Computed values

low-density a-InGaZnO4 model with ρ = 5.24 g·cm⁻³, In atom (neighbours O at 2.14, 2.18, 2.22, 2.23, 2.27 and 2.51 Å; nearest metal Ga at 2.97 Å; 5.29 Å from the defect) at an O vacancy (charge +1; the missing O was bonded to 1 Ga and 2 Zn; nearest metals Ga at 1.8 Å, Zn at 2.0 Å, Zn at 2.2 Å, Zn at 3.0 Å and Ga at 3.6 Å); r2SCAN (remark: not checked against measurements; a learned potential made the glass; this method's Ga and In couplings were 30 to 70% too small in two measured radicals; the isotropic part lacks core polarization; this form is never the stable one in HSE06); ¹¹⁵In hyperfine tensor average (A_xx + A_yy + A_zz)/3: 61.5 MHz; principal value of A(¹¹⁵In) with the smallest magnitude: 60.9 MHz; ¹¹⁵In hyperfine interaction along the principal axis of second-strongest coupling: 61.1 MHz; largest-magnitude eigenvalue of the In-115 hyperfine matrix: 62.6 MHz